First-principles data

[PET-OMat-S (machine-learned potential)] orthorhombic Ni5PdAgBi (Amm2): compression modulus = 148 GPa
[PET-OMAD-S+D3(BJ) (machine-learned potential)] Ta2W2O11 (R-3m): compression modulus = 56 GPa
[MACE-MPA-0 (machine-learned potential)] Cs4Cu3AgO4 (Fmm2): compression modulus = 23 GPa
[PBEsol] orthorhombic TiTa6W5 (Immm): compression modulus = 242 GPa